First-principles data

formula & symmetry & system & method & result \\
\hline
Cs$_2$ZnSi & Cmcm & - & hybrid DFT (HSE06) & lattice parameter a 11.66 Å; b lattice parameter 8.000 Å; c-axis lattice parameter 6.669 Å; density 3.838 g/cm³; mean distance to the closest neighbouring atom 3.080 Å; average nearest-neighbor distance around Si (CN = 2) 2.377 Å \\
ordered Ga$_{0.5}$Al$_{0.5}$BSb$_2$ & Pmm2 & under biaxial strain of +3% in the (001) plane & DFT (r2SCAN) & lattice parameter a 4.121 Å; b lattice parameter 8.242 Å; c-axis lattice parameter 5.716 Å; density 5.177 g/cm³; mean distance to the closest neighbouring atom 2.457 Å; shortest Sb–X distance (X in the first shell) 2.399 Å \\